Ga3PSb2 (P3m1, no. 156), lattice parameters set to Ga3PAs2 values / HSE06 hybrid DFT (remark: doubtful) / calculated minimum direct band gap 0.288 eV